BaRuRhP2 (I-4m2), neutral vacancy on the P sublattice, 25-atom cell by HISS => density of states within about 0.4 eV of the Fermi level 0.227 states/eV per atom
Zr2Ta3Ge4 (P21/c), Ta-site Sc (14-fold site), 1 in 12 by DFT-PBEsol => density of states within about 0.4 eV of the Fermi level 0.320 states/eV per atom